Computed values

formula, space group, case, method, remark, result
Σ37 (743)[-111] symmetric tilt grain boundary in CsCl-type RuAl, -, -, DFT-PBEsol, not checked against measurements; may depend on the cell's size, grain boundary energy 1.335 J/m²
[Ba(H₂PO₄)(H₂O)₈]⁺(aq), -, "tricapped trigonal prismatic, singlet, ligand bound by 1 phosphoryl O, protonated at phosphoryl O ×2; ligand, in any protonation state: phosphate", B3LYP-D4/C-PCM with no outer waters, -, bond length from Ba to the ligand's phosphoryl O 2.791 Å; shortest bond length from Ba to water 2.824 Å; longest bond length from Ba to water 3.005 Å
elementary step HCl(ads) + O(ads) → OH(ads) + Cl(ads) on Ru(0001), -, -, RPBE//rev-vdW-DF2, not checked against measurements, reaction energy (each species adsorbed separately) -1.12 eV
sinoite (N₂OSi₂), -, "F_O–Hᵢ pair, charge -1, spin 1/2, about Cs symmetry, nucleus: F with 2 Si at 1.90 to 1.94 Å, part of the defect, 1.9 Å from the atom with the most spin", DFT-HSE06, this charge is never the stable one; in a test radical the isotropic part was over 25% off the all-electron value, isotropic ¹⁹F hyperfine coupling a 288 MHz; axial ¹⁹F hyperfine coupling b (A∥ = a + 2b) 130 MHz
Ge(001)-(2×1) with all other surface sites capped by H, -, "reaction SiH2Cl2(g) → SiHCl2* + H* (dissociative adsorption) at the two atoms of one dimer (bare Ge and bare Ge), cell cross-section 2.56 nm² parallel to the surface", rev-vdW-DF2//r²SCAN+rVV10, not checked against measurements, adsorption energy before reaction (negative if bound) -0.40 eV; reaction energy (from the separated reactants to the product) -1.41 eV
gaseous HfCl3(OiPr), -, name: trichloro(isopropoxo)hafnium, ωB97M-V without VV10//ωB97X-D3(BJ), -, dipole moment 3.67 D
gaseous ZnCl(Me-amd)⁺, -, "doublet, cation of: chloro(N,N'-dimethylacetamidinato)zinc", ωB97X-D3(BJ), -, zero-point energy 3.577 eV
SiHCl3 adsorbed on α-cristobalite SiO2(101) with 4.9 Si-CH3 per nm², -, "coverage 0.61 per nm², intact", r²SCAN+rVV10, not checked against measurements, adsorption energy (negative if bound) -0.32 eV
α-Al₂O₃, R3̄c, "C_O–C_O pair, charge -1, C1 symmetry, local vibrational mode: the 2nd highest of 2", DFT-r2SCAN, "its lab check passed, but had no case like this; may lie within the host's longitudinal optical band", isotope shift of the harmonic wavenumber (¹³C in place of ¹²C at both of the defect's C) -10.5 cm-1; isotope shift of the harmonic wavenumber (¹⁸O in place of ¹⁶O at a nearby O) -12.7 cm-1
"vacancy-compensated Zn-doped Hf₀.₅Zr₀.₅O₂ (monoclinic, P21/c) with 3.12% Zn on cation sites and 1.56% vacancies on O sites", -, "no applied stress, one SQS realization with cell contents Zr₁₆Hf₁₅ZnO₆₃", DFT-HSE06, not checked against measurements, calculated band gap (counting any defect levels) 5.43 eV
C₂H₅(ads) → CH₃(ads) + CH₂(ads) on hexagonal MoSi₂(101̄1) (Si termination), -, -, harmonic transition-state theory on optB88-vdW//rev-vdW-DF2, the same calculation in rev-vdW-DF2 missed its lab check on barriers, "log10 of the forward rate constant in s⁻¹ (200 °C) -8.4; log10 of the forward rate constant in s⁻¹ (300 °C) -4.6; log10 of the forward rate constant in s⁻¹ (400 °C) -1.9; log10 of the backward rate constant in s⁻¹ (300 °C, per site at unit coverages) -6.8"
elementary step AlH(CH₂CHCH₂)* → AlH* + CH₂CHCH₂* on CoAl(110) with mixed Al/Co termination, -, -, harmonic transition-state theory on optB88-vdW//rev-vdW-DF2, "the same calculation in rev-vdW-DF2 missed its lab check on barriers; the barrier may be too low, as DFT didn't follow the whole path", "log10 of the forward rate constant in s⁻¹ (200 °C) 4.0; log10 of the forward rate constant in s⁻¹ (300 °C) 5.7; log10 of the forward rate constant in s⁻¹ (400 °C) 7.0; log10 of the backward rate constant in s⁻¹ (300 °C, per site at unit coverages) 3.6"